Simulation summary

## CoAs2 (cobalt arsenide) (P2_1/c)
r2SCAN meta-GGA results
elastic stiffness constant C11: 296 GPa
elastic stiffness constant C12: 54.4 GPa
elastic stiffness constant C13: 74.1 GPa
elastic stiffness constant C22: 344 GPa
elastic stiffness constant C23: 53.2 GPa
elastic stiffness constant C33: 284 GPa

## C13H14N2O4 (P2_1)
r²SCAN+rVV10 results
elastic stiffness constant C11: 27.9 GPa
elastic stiffness constant C12: 10.2 GPa
elastic stiffness constant C13: 12.8 GPa
elastic stiffness constant C22: 26.7 GPa
elastic stiffness constant C23: 8.9 GPa
elastic stiffness constant C33: 21.3 GPa